Computed values

[AM05] TiMoN2 (P63/mmc), -3% biaxial strain in the (0001) plane: DOS near EF (about ±0.2 eV) = 0.554 states/eV per atom, strain energy Es = 40.96 meV atom⁻¹, mean biaxial stress (tension positive) = -24.13 GPa
[LAK] SiSn (I-4m2), at 2 GPa: DOS near EF (about ±0.2 eV) = 0.362 states/eV per atom, ⟨vF⟩ = 12.98 10⁵ m/s
[PBE] Li₂AuP (#194): DOS near EF (about ±0.2 eV) = 0.078 states/eV per atom
[LDA] AuO₂ (#136): DOS near EF (about ±0.2 eV) = 0.300 states/eV per atom, ΔE (vs. Cmcm phase) = -157.1 meV atom⁻¹
[LDA] HfCoNiSi₂ (#119), (100)-plane biaxial strain: +1.5%: DOS near EF (about ±0.2 eV) = 0.756 states/eV per atom, largest atomic spin magnetic moment = 0.000 μ_B
[PBE] ordered Hf₀.₇₅Ti₀.₂₅B (#65), external pressure of 3 GPa: DOS near EF (about ±0.2 eV) = 0.521 states/eV per atom
[PBEsol] NiCu₂Zn (#123): DOS near EF (about ±0.2 eV) = 0.280 states/eV per atom, ⟨vF⟩ = 6.338 10⁵ m/s, isotropically averaged Drude plasma energy = 5.877 eV, ħω_p,ab = 6.488 eV, Drude plasma energy ħω_p along the c axis = 4.408 eV, bulk resistivity × MFP, directional mean = 11.37 10⁻¹⁶ Ω m²
[PBE] ZrSnSe₄ (#115), external pressure of 4 GPa: DOS near EF (about ±0.2 eV) = 0.193 states/eV per atom
[PBEsol] La₂FeSiO₆ (#123): DOS near EF (about ±0.2 eV) = 0.214 states/eV per atom, near-EF spin polarization = -52.40 %, largest atomic spin magnetic moment = 2.492 μ_B
[LDA] rock-salt CdTe: DOS near EF (about ±0.2 eV) = 0.468 states/eV per atom, ⟨vF⟩ = 5.746 10⁵ m/s
[LDA] B2 MgAu (Pm-3m): DOS near EF (about ±0.2 eV) = 0.264 states/eV per atom, ⟨vF⟩ = 13.13 10⁵ m/s, Hill shear modulus = 34.78 GPa, aggregate Young's modulus Y (VRH) = 93.81 GPa, elastic tensor component C11 = 121.8 GPa, elastic tensor component C12 = 93.97 GPa
[PBE] NiFe (#221), external pressure of 2.5 GPa: DOS near EF (about ±0.2 eV) = 1.556 states/eV per atom, near-EF spin polarization = -80.84 %, largest atomic spin magnetic moment = 2.770 μ_B [experiment: Fe0.5Ni0.5 (alloy, Fm-3m) at ambient pressure: ordered moment = 2.54 μB (single crystal, for Fe, 300 K, disordered, neutron scattering)]
[LDA] AgCu₃Ni₂Sn₂ (#38), external pressure of 8 GPa: DOS near EF (about ±0.2 eV) = 0.401 states/eV per atom
[BLYP] ordered GaAs₀.₅Sb₀.₅ (#160): DOS near EF (about ±0.2 eV) = 0.030 states/eV per atom
[PBEsol] WMoN (#109), -1% strain applied along the [110] axis: DOS near EF (about ±0.2 eV) = 0.635 states/eV per atom, strain energy Es = 1.616 meV atom⁻¹, uniaxial normal stress (compression negative) = -4.150 GPa
[WC] ordered Hf₀.₅Zr₀.₅ (#187): DOS near EF (about ±0.2 eV) = 0.976 states/eV per atom, ⟨vF⟩ = 3.207 10⁵ m/s
[r²SCAN] Mn6GaSn (P-6m2), +1.6% uniaxial strain along [0001]: DOS near EF (about ±0.2 eV) = 0.871 states/eV per atom, near-EF spin polarization = -20.05 %, largest atomic spin magnetic moment = 2.479 μ_B
[TPSS] Mn2CoPt (P4/mmm): DOS near EF (about ±0.2 eV) = 0.471 states/eV per atom, ⟨vF⟩ = 3.653 10⁵ m/s, near-EF spin polarization = 82.92 %, largest atomic spin magnetic moment = 3.427 μ_B
[PBEsol] HfNi₂Si₂ (#139), (001)-plane biaxial strain: +1%: DOS near EF (about ±0.2 eV) = 0.493 states/eV per atom, strain energy Es = 1.595 meV atom⁻¹, mean biaxial stress (tension positive) = 2.130 GPa
[PBEsol] Tl2Ga2SbBi3 (Pm), -1.2% biaxial strain in the (001) plane: DOS near EF (about ±0.2 eV) = 0.471 states/eV per atom, strain energy Es = 1.577 meV atom⁻¹, mean biaxial stress (tension positive) = -0.693 GPa
[r²SCAN] MoZrN₂ (#187), in the unit cell of HfZrN₂: DOS near EF (about ±0.2 eV) = 0.634 states/eV per atom
[r²SCAN] B2 NiAl (Pm-3m), +1.5% biaxial strain in the (001) plane: DOS near EF (about ±0.2 eV) = 0.413 states/eV per atom, ⟨vF⟩ = 7.369 10⁵ m/s, mean biaxial stress (tension positive) = 2.668 GPa
[RPBE] FeRhPtAl (Pmmm), at 4.5 GPa: DOS near EF (about ±0.2 eV) = 0.714 states/eV per atom, ⟨vF⟩ = 3.090 10⁵ m/s, near-EF spin polarization = -66.02 %, largest atomic spin magnetic moment = 2.929 μ_B
[LDA] Hf2RuNi (P4/mmm): DOS near EF (about ±0.2 eV) = 0.693 states/eV per atom, ⟨vF⟩ = 4.086 10⁵ m/s